Calculated properties

[DD-r²SCAN] bixbyite indium oxide, H–O defect pair (H_i–O_i), net spin 1 μB at charge +2 and 0 μB at charge +1, in a metastable form at charge +1 (remark: the pair isn't bound at some charges): total mass-weighted distortion ΔQ (+2/+1) = 2.88 amu^½ Å, largest atomic displacement between the +2 and +1 charge states = 0.29 angstrom
[r²SCAN+rVV10] Re6 cluster on Cu(111), unreacted with the surface (remark: this method missed its lab check; a larger cell may hold a lower, longer shape): total energy difference, heaped or upright configuration minus flat-lying configuration = 0.12 eV
[r²SCAN on HSE06 geometries] silicon-I, C–In defect pair (CSi–InSi), charge 0, spin 1/2, about Cs symmetry, nucleus: Si with 4 Si at 2.34 to 2.36 Å, 3.77 Å from the atom with the most spin, mean of 2 alike (remark: the cell is far too small for this state; the isotropic part lacks core polarization): isotropic part of the ²⁹Si hyperfine tensor = -4.02 MHz, anisotropic ²⁹Si hyperfine constant b (A∥ = a + 2b) = -2.12 MHz
[r²SCAN-D4//ωB97X-D3(BJ)] exchange reaction WH3Cl2(g) + SiH4(g) → WH4Cl(g) + SiH3Cl(g) (remark: not checked against measurements; strong spin-orbit coupling is left out): enthalpy change of the reaction at 298 K = 69.4 kJ/mol
[r²SCAN+rVV10] bare α-quartz SiO2(0001), closed by siloxane bridges, Cl atom (bonded to Al; one of 3 alike) of intact adsorbed AlCl3, coverage 0.70 per nm²: Cl–Al bond length = 2.10 angstrom, height along the surface normal, measured from the adsorbate-free slab's topmost heavy atom = 2.7 angstrom
[HSE06] In interstitial near the amorphous HfO2/amorphous InGaZn4O7 interface, 6.0 Å into the amorphous HfO2 from interface 1, bonded to 6 O at charge +3, bonded to 1 Hf + 3 O at charge +1 (remark: one site in one model; shallow levels aren't counted): stable charge state across the a-InGaZn4O7 band gap = 3 e
[optB88-vdW//rev-vdW-DF2] the reaction HCHO* → HCO* + H* on Ir(111) precovered with 2.9 CH2CHCH2 per nm², 1.03 nm² cell (remark: the same calculation in rev-vdW-DF2 missed its lab check on clean surfaces' barriers; any barrier to entering the layer is left out; the saddle is mainly another motion than the bond's breaking): transition-state energy relative to the gas-phase reactant = -0.83 eV
[r²SCAN+rVV10] Mn_n cluster (n = 5) adsorbed on a 1T-phase PtSe2 monolayer, lowest form found, unreacted with the surface (remark: this method missed its lab check; rests on an intact structure that is metastable against reacting with the surface; a lower structure may have been missed; the flat form isn't level): mean adsorption energy per atom relative to free atoms (positive = exothermic) = 2.13 eV, energy required to break up into separate 3- and 2-atom clusters on the surface = 1.08 eV
[r²SCAN with HSE06 band edges] cubic scandium oxide (space group Ia-3), interstitial Pt (Pt_i), in the growth that favours it most, with chemical potentials relative to the elements of 0 eV for Pt (remark: a lower state may be missing; an unsure finite-size correction; not checked against measurements): formation energy at the VBM for charge state +4 = -3.16 eV, formation energy at the VBM for charge state +3 = -1.47 eV
[r2SCAN] cubic ruthenium monosilicide (RuSi) (space group Pm-3m), Mn diffusion via vacancies, on Ru's site, paired with a vacancy of Ru: Bader charge of Mn in the lowest-energy configuration = -0.13 e, μ(Mn) in the lowest-energy state = 0 μB, defect-induced volume change upon relaxation, lowest-energy state = -10.0 Å^3, minimum Mn-Si distance in the ground state = 2.40 angstrom, minimum Mn-Ru distance in the ground state = 2.90 angstrom
[rev-vdW-DF2] CHCCH/Rh(100) adsorption system (remark: this method missed its lab check): formation energy ΔEf with respect to gaseous CH4 and H2 = 2.81 eV
[RPBE + harmonic transition-state theory on rescaled rev-vdW-DF2 geometries and vibrations] out-diffusion of N at the ferromagnetically ordered Co(0001) surface, the most weakly bound atom of an adsorbed layer of 10.5 N atoms/nm² (5 per cell), with the others left on the surface, from its most stable site 2.15 to 4.3 Å deep to that up to 2.15 Å deep (remark: not checked against measurements): log₁₀ rate constant (s⁻¹) at 200 °C = 0.4, log₁₀ rate constant (s⁻¹) at 300 °C = 2.6, log₁₀ rate constant (s⁻¹) at 400 °C = 4.2
[r²SCAN-D4/SMD//B3LYP-D4] Si-Si bond cleavage in Si(OH)3-SiH(SiH3)2 (a cluster model of silicon) by HF in aqueous solution, 3 further explicit waters, etchant at 1 mol/L, associative path (remark: this method missed its lab check): G_rel of the reactant complex (RC) at 25 °C, with the infinitely separated reactants set to zero = 14.5 kJ/mol, G(TS1) − G(separated reactants) for Si–F formation at 25 °C = 46.9 kJ/mol, Gibbs free energy of the first intermediate (adduct) relative to the separated reactants at 25 °C = 27.7 kJ/mol, Gibbs free energy of TS2 (Si–Si bond cleavage) relative to the separated reactants at 25 °C = 57.3 kJ/mol, ΔG(IM2) relative to isolated reactants (bond cleaved, new group on central atom, T = 25 °C) = 28.0 kJ/mol, ΔG of the product complex vs. separated reactants (25 °C) = -98.7 kJ/mol
[DD-PBE0 on HSE06 geometries] wurtzite AlN (space group P63mc), B on Al's site next to a vacancy of N, charge +2, spin 1/2, about Cs symmetry, nucleus: Al with 3 N at 1.84 to 1.85 Å, with the most spin, mean of 2 alike (remark: the isotropic part lacks core polarization): ²⁷Al Fermi contact coupling A_iso = 97.0 MHz, ²⁷Al anisotropic hyperfine constant b (A∥ = a + 2b) = 16.2 MHz
[PBEsol ΔSCF on r²SCAN geometries] monoclinic HfO2(010) between Mo(110) electrodes with 5.6 more O per nm², O atom (bonded to 2 Hf at 2.08 Å and 2 Mo at 2.27 to 2.41 Å; 2.4 Å from the defect's centre; 1.9 Å into the monoclinic HfO2(010) from the electrode's outer plane) at an O vacancy (4.3 Å into the monoclinic HfO2(010) from the electrode's outer plane) in a stack (remark: atoms' shifts narrowly missed their lab check; one small model of the interface; a lower structure may be missing): EB(O 1s, with defect) − EB(O 1s, same atom without defect) = -0.02 eV, initial-state part of the defect-induced O 1s BE shift (same atom, with vs. without the defect) = 0.03 eV, final-state (screening) contribution to the O 1s binding energy shift relative to the same atom in the defect-free structure = -0.05 eV
[CCSD(T)//ωB97X-D3(BJ)] gas-phase conversion of PtCl2(CO)2 to Pt(PH2)Cl(CO)2 via protonolysis by PH3 with release of HCl (remark: the same calculation in ωB97M-V missed its lab check on transition metals' reaction enthalpies): enthalpy change of the reaction at 298 K = -9.6 kJ/mol